DFT results

When an ordered monolayer of the phosphonic acid C6H7O3P (R-PO(OH)2 → RPO3H* + H*, R = phenyl, H* on a surface anion) on adsorbate-free AlN(10-10) is calculated with optB88-vdW on rev-vdW-DF2 geometries (remark: not checked against measurements; a small difference, which magnifies errors; at one density or more, protons moved, so the layer isn't quite the equation's product; at one density or more, the molecules pull a cation off the surface, and may etch it), the reaction energy per added molecule (on going from 3.24 to 4.32 per nm², negative if favourable) is -3.7 eV.
When an ordered monolayer of the carboxylic acid C7H5F9O2 (R-COOH → RCOO* + H*, R = 1H,1H,2H,2H-perfluorohexyl, H* on a surface anion) on bare monoclinic ZrO2(-111) substrate is calculated with BEEF-vdW on rev-vdW-DF2 geometries (remark: not checked against measurements; a small difference, which magnifies errors), the reaction energy per added molecule (on going from 2.25 to 3.38 per nm², negative if favourable) is -2.1 eV.
We ran BEEF-vdW on rev-vdW-DF2 geometries on an ordered monolayer of the thiol C11H22S (R-SH → RS* + H*, R = undec-10-enyl, H* on a surface anion) on bare rutile SnO2(110) (remark: not checked against measurements; sensitive to the slab's thickness; a small difference, which magnifies errors) and found that its reaction energy per added molecule (on going from 2.33 to 3.11 per nm², negative if favourable) is -1.9 eV and its reaction energy per added molecule (on going from 3.11 to 4.66 per nm², negative if favourable) is -0.3 eV.
When an ordered monolayer of the sulfonic acid C18H38O3S (R-SO3H → RSO3* + H*, R = octadecyl, H* on a surface anion) on bare tetragonal SrTiO3(001), SrO-ended is calculated with optB88-vdW on rev-vdW-DF2 geometries (remark: not checked against measurements; a small difference, which magnifies errors), the reaction energy per added molecule (on going from 2.20 to 3.30 per nm², negative if favourable) is -5.0 eV and the reaction energy per added molecule (on going from 3.30 to 4.95 per nm², negative if favourable) is -4.2 eV.